DFT results

- α-Al$_2$O$_3$ in R-3c, #167, substitutional Na impurity at the Al site (Na$_{\mathrm{Al}}$), charge +1, spin 3/2, about C3 symmetry, nucleus: Al with 6 O at 1.85 to 1.97 Å, 2.92 Å from the atom with the most spin, mean of 3 alike: PBEsol on HSE06 geometries (remark: the ground state is unsure; the isotropic part lacks core polarization) ²⁷Al isotropic hyperfine coupling constant -2.35 MHz, ²⁷Al dipolar hyperfine coupling b (A$_∥$ = a$_{iso}$ + 2b) 0.22 MHz
- AlN, substitutional Ca impurity at the Al site paired with a substitutional O impurity at the N site (Ca$_{\mathrm{Al}}$–O$_{\mathrm{N}}$), charge +1, spin 1/2, about C1 symmetry, nucleus: Al with 4 N at 1.86 to 1.94 Å, 1.94 Å from the atom with the most spin: DD-PBE0 on HSE06 geometries (remark: the isotropic part lacks core polarization) ²⁷Al isotropic hyperfine coupling constant -21.7 MHz, ²⁷Al dipolar hyperfine coupling b (A$_∥$ = a$_{iso}$ + 2b) 1.04 MHz